Simulation summary

We ran ωB97M-V//PBE0-D3(BJ) on gaseous PdI and found that its multiplicity of the most stable spin state is 2.
When gaseous TiCpH2⁻ (anion of: (cyclopentadienyl)dihydridotitanium) is calculated with ωB97M-V//ωB97X-D3(BJ), the GS spin multiplicity is 3.
When gaseous FeMe (name: methyliron) is calculated with ωB97M-V//ωB97X-D3(BJ), the GS spin multiplicity is 4.
When gaseous HfEt(NMe2)⁻ (anion of: (dimethylamido)(ethyl)hafnium) is calculated with ωB97M-V//ωB97X-D3(BJ) (remark: more diffuse functions might bind the anion more), the GS spin multiplicity is 2.